Calculations on Sr-Si co-doped wurtzite GaN with 25% Sr and 25% Si on the cation sites (fully relaxed, single Ga₂₄Sr₁₂Si₁₂N₄₈ SQS) with HSE (remark: not checked against measurements) yield a √(C33^D/ρ) of 6.54 km s⁻¹.